Computed values

1. amorphous Ga-Zn oxide (Ga:Zn = 2:1), O atom (bonded to 2 Ga and 1 Zn at 1.81 to 2.09 Å), defect-free, quenched sample 3: r²SCAN with semicore states (remark: such values missed their lab check; a learned potential made the glass) ¹⁷O quadrupole coupling C_Q (eQV_zz/h) 5.86 MHz
2. amorphous multicomponent oxide with In, Ga and Zn cations in a mole ratio of 1:1:4, O atom (bonded to 1 In and 2 Zn; 3.53 Å from the defect) at an O vacancy (charge +2; the missing O was bonded to 1 In and 2 Zn; nearest metals Zn at 1.9 Å, Zn at 2.2 Å, Zn at 2.6 Å, In at 3.0 Å and In at 3.4 Å): r²SCAN (remark: such values missed their lab check; a learned potential made the glass) ¹⁷O quadrupole coupling C_Q (eQV_zz/h) 4.84 MHz, EFG tensor asymmetry 0.79
3. non-crystalline In-Ga oxide of metal composition In:Ga = 1:1, O atom (bonded to 1 In and 2 Ga; 3.72 Å from the defect) at an O vacancy (charge +2; the missing O was bonded to 1 In and 2 Ga; nearest metals Ga at 2.2 Å, Ga at 2.3 Å, In at 2.5 Å, Ga at 2.8 Å and Ga at 3.6 Å): HSE06 on r²SCAN geometries (remark: such values missed their lab check; a learned potential made the glass) ¹⁷O quadrupole coupling C_Q (eQV_zz/h) 4.62 MHz
4. non-crystalline Ga-Zn oxide of metal composition Ga:Zn = 1:5, O atom (bonded to 1 Ga and 3 Zn; 2.97 Å from the defect) at an O vacancy holding two H (charge +2; as one H on metal and a hydroxyl; the missing O was bonded to 1 Ga and 3 Zn; nearest metals Ga at 1.8 Å, Zn at 1.9 Å, Zn at 2.5 Å, Ga at 3.2 Å and Zn at 3.2 Å): LAK on r²SCAN geometries (remark: such values missed their lab check; a learned potential made the glass) ¹⁷O quadrupole coupling C_Q (eQV_zz/h) 3.63 MHz